surface-bound N,N'-dimethylacetamidinato ligands on Al-terminated Ni2Al3 (10-11), 1.93 nm² cell, Me-amd: N,N'-dimethylacetamidinate / rev-vdW-DF2 (remark: not checked against measurements; a forced packing, past saturation) / mean formation energy per adsorbate (4.1 per nm², against CH4(g), NH3(g) and H2(g)): 2.96 eV
reaction AlH(EtCp)* → Al(EtCp)* + H* on Al-terminated NiAl(100) / rev-vdW-DF2 / Al-H distance in the transition state (breaking bond): 2.75 Å / magnitude of the transition state's imaginary frequency (rigid slab): 558 cm-1 / net Bader charge on the adsorbate in the transition state: -3.23 e / zero-point correction to the forward barrier: -0.08 eV
gaseous AlCl2(OSiMe3), name: dichloro(trimethylsiloxo)aluminium / G0W0@ωB97X-D3(BJ)//ωB97X-D3(BJ) (remark: not checked against measurements) / binding energy of occupied level 14 (counted from the highest, with levels of like energy grouped): 22.3 eV / binding energy of occupied level 15 (counted from the highest, with levels of like energy grouped): 23.1 eV / binding energy of occupied level 16 (counted from the highest, with levels of like energy grouped): 25.2 eV / binding energy of occupied level 17 (counted from the highest, with levels of like energy grouped): 30.1 eV
pristine anatase TiO2(101), surface Ti atom (bonded to 5 O, and to Cl of the adsorbate; 0.6 Å below the adsorbate-free surface's top heavy atom) beside reacted SiHCl3 (split into Cl2HSi (on O and Ti) and Cl (on Ti)), 0.86 nm⁻² coverage / r2SCAN ΔSCF on r2SCAN+rVV10 geometries (remark: its lab check passed, but had no case like this; other products may be lower; less sure for a transition metal in a compound) / core-level Ti 2p3/2 binding-energy shift (relative to the substrate's own line): 0.19 eV / initial-state part of the Ti 2p3/2 shift (relative to the substrate's own line): 0.19 eV / final-state (screening) part of the Ti 2p3/2 shift (relative to the substrate's own line): 0.00 eV
splitting of adsorbed SiH2I2 into adsorbed SiH2I and one I adatom on the Si-terminated (112) face of tetragonal WSi2 precovered with iodine at an areal density of 5.6 atoms/nm², surface cell area 1.24 nm² / RPBE//rev-vdW-DF2 (remark: the layer has a lower arrangement that the search missed; the surface itself rearranges; the layer rearranges into a higher form than its reference, and a lower one may exist; may include a further rebuilding of the surface) / energy of the transition state relative to the gas-phase reactant: 3.27 eV / energy of the transition state less that on the clean surface, both relative to the gas: 2.76 eV
wurtzite AlN (P63mc), B on Al's site next to Li on Al's site, charge -1, C1 symmetry, local vibrational mode: the only one found about its light atoms, mostly of atoms other than the defect's B and Li, in a phonon gap / PBEsol at r2SCAN's lattice (remark: its lab check passed, but had no case like this; further local modes may be missing) / harmonic wavenumber: 590 cm-1
an extra K atom in amorphous TaN, relaxed from the largest voids, mean over sites / DFT (r2SCAN) (remark: this method missed its lab check; a learned potential made the glass; the glass settled further at some sites; an estimate, as the glass settled further at some sites; other atoms move most in some hops; single hops understate the barrier to diffusion) / solution energy at the easiest hop's saddle (against bulk K): 5.14 eV
amorphous In-Ga-Zn oxide (In:Ga:Zn = 3:2:1), In atom (bonded to 5 O; to 6 O without the defect; 3.79 Å from the defect) at an O vacancy holding one H (charge -1; as H on metal; the missing O was bonded to 4 In; nearest metals In at 1.9 Å, In at 2.1 Å, In at 2.4 Å, In at 2.9 Å and Ga at 3.5 Å) / LAK on r2SCAN geometries (remark: such values missed their lab check, which had only other elements; a learned potential made the glass; it may ionize in a larger cell; metals trap two of the electrons, and in HSE06 such forms are almost never as stable as charge +1) / quadrupole coupling C_Q of ¹¹⁵In: 302 MHz
a-In–Ga–Zn–O with cation ratio In:Ga:Zn = 4:1:1, O atom (bonded to 2 In and 1 Ga; 3.36 Å from the defect) at an O vacancy (charge 0; the missing O was bonded to 2 In, 1 Ga and 1 Zn; nearest metals Zn at 1.7 Å, Ga at 2.0 Å, In at 2.4 Å, In at 2.6 Å and Ga at 3.2 Å) / DFT (r2SCAN) (remark: such values missed their lab check; a learned potential made the glass) / quadrupole coupling C_Q of ¹⁷O: 6.03 MHz / field-gradient asymmetry η: 0.12
p(2×2)-O on Ru(0001) at a quarter monolayer in hcp hollows, band of the umbrella of CH3 bonded to N (mixed with the antisymmetric deformation of CH3 bonded to N; one mode per cell) at the reacting site after the step SiMe3(NMe2) → SiMe3* + NMe2*, cell area 1.0 nm² / DFT (PBEsol) (remark: such values missed their lab check in r2SCAN+rVV10; the product may have lower forms) / harmonic wavenumber: 1354 cm-1
α-cristobalite SiO2(101) with 4.9 Si-CH3 per nm², etch step (*O)3Si(CH3) + HCl(g) → (*O)2SiCl(CH3) + *OH (HCl breaking the Si-O back bond), 1.63 nm² cell / HSE06-D3(BJ)//r2SCAN+rVV10 with a ωB97M-V cluster correction (remark: r2SCAN+rVV10 missed its lab check on barriers) / activation barrier (from the adsorbed state): 1.63 eV / transition-state energy (relative to the separated reactants): 1.30 eV / reverse barrier: 0.61 eV
HfZrO4 (Pc), Ga on Hf's site next to W on Hf's site, polar orthorhombic phase, Hf and Zr in alternate (001) planes, charge 0, spin 1/2, about C1 symmetry, nucleus: Zr with 7 O at 2.02 to 2.32 Å, 3.46 Å from the atom with the most spin / PBEsol on HSE06 geometries / net spin on the atom (in its Voronoi cell): 0.007 electrons
zinc-blende ZnTe, antimony substitutional on zinc (Sb_Zn), minimum-energy configuration at every charge state / hybrid DFT (HSE06) (remark: not checked against measurements) / transition level above the valence band top at a hydrostatic volume change of -1.5% (+1/0): 1.372 eV / transition level above the valence band top at a hydrostatic volume change of +1.5% (+1/0): 1.418 eV / transition level above the valence band top at -2% biaxial strain in the (001) plane in the most favourable orientation (+1/0): 1.296 eV / transition level above the valence band top at +2% biaxial strain in the (001) plane in the most favourable orientation (+1/0): 1.314 eV / transition level above the valence band top at -1% strain under uniaxial stress along [110] in the most favourable orientation (+1/0): 1.334 eV / transition level above the valence band top at +1% strain under uniaxial stress along [110] in the most favourable orientation (+1/0): 1.371 eV
amorphous Si2N2O, reaction Si-N + H2S → Si-SH + H-N of one molecule with one Si-N bond, at one 1.72 Å bond picked for a low transition state, with the attacked Si bonded to 1 O and 3 N, and the leaving N to 3 Si at angles of 87° and 122° to the bond / PBE0-D3(BJ) on r2SCAN+rVV10 geometries (remark: the same calculation in r2SCAN+rVV10 missed its lab check on reaction energies; a learned potential made the glass; the attacked bond doesn't fully break) / reaction energy (from the free gas and the empty glass, negative if favourable): 0.54 eV
HI(ads) → H(ads) + I(ads) over Mo(110) at 12.5 nm⁻² CO precoverage, surface cell area 1.12 nm² / rev-vdW-DF2 (remark: this method missed its lab check on clean surfaces' barriers; the clean surface was searched harder than the layer; the saddle is mainly another motion than the bond's breaking; it binds differently on the clean surface; the clean surface's value is doubtful) / energy of the transition state less that on the clean surface, both relative to the gas: 1.43 eV
amorphous ternary oxide containing indium and zinc in a mole ratio of 1 to 5, O atom (bonded to 2 In and 2 Zn; 3.70 Å from the defect) at an O vacancy (charge +2; the missing O was bonded to 2 In and 2 Zn; nearest metals Zn at 2.3 Å, Zn at 2.4 Å, In at 2.4 Å, In at 2.7 Å and Zn at 2.9 Å) / LAK on r2SCAN geometries (remark: such values missed their lab check; a learned potential made the glass) / quadrupole coupling C_Q of ¹⁷O: 2.36 MHz